Within PET-OMAD-S (machine-learned potential), CdPbSSe (space group R3m) ((101̄0) plane strained biaxially by -2%) is found to have an energy relative to the unstrained cell of 5.571 meV/atom and a mean in-plane stress, positive in tension of -1.827 GPa.
Within MACE-MPA-0 (machine-learned potential), GaAlO₃ (space group R32) ((0001) plane strained biaxially by -1%) is found to have an energy relative to the unstrained cell of 2.934 meV/atom and a mean in-plane stress, positive in tension of -5.099 GPa.
Within PET-MAD-S 1.6 (machine-learned potential), NbRh (space group Pmma) (shear strain of +4.5% between the [010] and [100] directions) is found to have an energy relative to the unstrained cell of 4.467 meV/atom and a shear stress of 1.994 GPa.
3C-SiC ((001) plane strained biaxially by -3%) was studied in PBE+D3, where its energy relative to the unstrained cell equals 27.26 meV/atom and its mean in-plane stress, positive in tension equals -14.39 GPa.
Within GFN1-xTB (tight binding), graphite (C) (space group P6₃/mmc) (shear strain of +2.25% between the [11̄00] and [112̄0] directions) is found to have an energy relative to the unstrained cell of 5.615 meV/atom and a shear stress of 9.349 GPa.
Within GGA-PBEsol, trigonal K₂GeF₆ (uniaxially strained by -0.75% along [0001]) is found to have an energy relative to the unstrained cell of 0.266 meV/atom and a uniaxial stress, positive in tension of -0.327 GPa.
anatase-type SnO₂ (uniaxially strained by +1% along [001]) was studied in PET-OMat-S (machine-learned potential), where its energy relative to the unstrained cell equals 0.507 meV/atom and its uniaxial stress, positive in tension equals 1.150 GPa.
TeSe₅ (space group P1) (uniaxially strained by -3% along [001]) was studied in GGA-PBEsol, where its energy relative to the unstrained cell equals 4.307 meV/atom and its uniaxial stress, positive in tension equals -1.663 GPa.
Within GGA-PBEsol, ZrGe₃O₈ (space group C222) (ε_biax = -3% in the (100) plane, all other strains zero) is found to have an energy relative to the unstrained cell of 27.45 meV/atom and a mean in-plane stress, positive in tension of -13.01 GPa.
Within PET-MAD-S 1.6 (machine-learned potential), Cu₂In₂SSe₃ (space group C2) ((100) plane strained biaxially by +3%) is found to have an energy relative to the unstrained cell of 7.074 meV/atom and a mean in-plane stress, positive in tension of 1.523 GPa.
GeSi₄C₅ (space group I4̄m2) (uniaxially strained by -1.2% along [110]) was studied in GFN1-xTB (tight binding), where its energy relative to the unstrained cell equals 1.224 meV/atom and its uniaxial stress, positive in tension equals -2.825 GPa.
Within SevenNet-0 (machine-learned potential), RuAl₂ (space group I4/mmm) (uniaxially strained by +2% along [100]) is found to have an energy relative to the unstrained cell of 1.638 meV/atom and a uniaxial stress, positive in tension of 1.865 GPa.
W2MoC3 (space group P-6m2) (+2% uniaxial strain along [11-20], other dimensions held) was studied in PET-OMat-S (machine-learned potential), where its energy relative to the unstrained cell equals 8.137 meV/atom and its uniaxial stress, positive in tension equals 12.27 GPa.
A-type Y2O3 (space group P-3m1) (+2% biaxial strain in the (11-20) plane) was studied in MACE-MPA-0 (machine-learned potential), where its energy relative to the unstrained cell equals 6.328 meV/atom and its mean in-plane stress, positive in tension equals 3.614 GPa.
Within PET-MAD-S 1.6 (machine-learned potential), wurtzite SiGe (space group P63mc) (-1% uniaxial strain along [1-100]) is found to have an energy relative to the unstrained cell of 0.947 meV/atom and a uniaxial stress, positive in tension of -1.370 GPa.
Within PET-OMAD-S (machine-learned potential), PbSn₄S₅ (space group I4/mmm) ((001) plane strained biaxially by +0.75%) is found to have an energy relative to the unstrained cell of 1.313 meV/atom and a mean in-plane stress, positive in tension of 1.136 GPa.
CaCO₃ (space group Pnma) (ε_biax = +2.4% in the (001) plane, all other strains zero) was studied in GGA-PBE, where its energy relative to the unstrained cell equals 6.509 meV/atom and its mean in-plane stress, positive in tension equals 3.617 GPa.
CoAuInBi (space group Pmn2₁) (shear strain of +4.5% between the [001] and [010] directions) was studied in PET-OMAD-S (machine-learned potential), where its energy relative to the unstrained cell equals 3.538 meV/atom and its shear stress equals 1.232 GPa.
Ni₇Al₂Ge₂ (space group P6̄m2) ((0001) plane strained biaxially by -0.75%) was studied in MACE-MPA-0 (machine-learned potential), where its energy relative to the unstrained cell equals 1.719 meV/atom and its mean in-plane stress, positive in tension equals -2.984 GPa.
Cd₃ZnS₃Se (space group R3m) ((101̄0) plane strained biaxially by +2.4%) was studied in Stillinger-Weber (force field), where its energy relative to the unstrained cell equals 10.95 meV/atom and its mean in-plane stress, positive in tension equals 2.943 GPa.
RbLuSe₂ (space group R3̄m) (uniaxially strained by +3% along [0001]) was studied in GGA-PBEsol, where its energy relative to the unstrained cell equals 5.080 meV/atom and its uniaxial stress, positive in tension equals 1.870 GPa.
Within PET-OMat-S (machine-learned potential), Sn₅SiGe₆ (space group P3m1) ((112̄0) plane strained biaxially by +1%) is found to have an energy relative to the unstrained cell of 1.685 meV/atom and a mean in-plane stress, positive in tension of 0.944 GPa.
tetragonal YOCl (space group P4/nmm) (+3% biaxial strain in the (001) plane) was studied in MACE-MPA-0 (machine-learned potential), where its energy relative to the unstrained cell equals 9.289 meV/atom and its mean in-plane stress, positive in tension equals 2.847 GPa.
InAlN₂ (space group Cm) (uniaxially strained by +3% along [100]) was studied in DFT-LDA, where its energy relative to the unstrained cell equals 7.242 meV/atom and its uniaxial stress, positive in tension equals 6.479 GPa.
Within PET-MAD-S 1.6 (machine-learned potential), Ti₃AlC₂ (space group P6₃/mmc) ((0001) plane strained biaxially by +0.5%) is found to have an energy relative to the unstrained cell of 0.710 meV/atom and a mean in-plane stress, positive in tension of 1.779 GPa.
Zr₂NbN₃ (space group P3̄m1) ((112̄0) plane strained biaxially by +2.4%) was studied in PET-OMAD-S (machine-learned potential), where its energy relative to the unstrained cell equals 17.74 meV/atom and its mean in-plane stress, positive in tension equals 10.10 GPa.
CuGaSeTe (space group I212121) (+3% biaxial strain in the (001) plane) was studied in revPBE, where its energy relative to the unstrained cell equals 9.050 meV/atom and its mean in-plane stress, positive in tension equals 1.812 GPa.
MgGeN₂ (space group P3m1) (uniaxially strained by +1.5% along [0001]) was studied in DFT-LDA, where its energy relative to the unstrained cell equals 2.253 meV/atom and its uniaxial stress, positive in tension equals 4.108 GPa.
Within r²SCAN, GeSiO₄ (space group P321) (ε_biax = +2% in the (0001) plane, all other strains zero) is found to have an energy relative to the unstrained cell of 2.369 meV/atom and a mean in-plane stress, positive in tension of 1.429 GPa.
ScBiAl₂O₆ (space group R3) (ε_biax = +3% in the (0001) plane, all other strains zero) was studied in SevenNet-l3i5 (machine-learned potential), where its energy relative to the unstrained cell equals 25.26 meV/atom and its mean in-plane stress, positive in tension equals 11.80 GPa.
Within GGA-PBEsol, Si₈CGe₇ (space group C2) ((001) plane strained biaxially by -0.75%) is found to have an energy relative to the unstrained cell of 1.324 meV/atom and a mean in-plane stress, positive in tension of -1.406 GPa.
Within PET-OMAD-S (machine-learned potential), spinel ZnIn₂O₄ (space group Fd3̄m) (uniaxially strained by -2% along [110]) is found to have an energy relative to the unstrained cell of 2.466 meV/atom and a uniaxial stress, positive in tension of -3.228 GPa.